DFT results

Calculations on WCu (P6$_{3}$/mmc) (on the lattice of NbCu) with LDA yield a DOS within ~0.2 eV of E$_{F}$ of 1.332 states/eV per atom and a mean magnitude of the group velocity on the Fermi surface of 2.519 10⁵ m/s.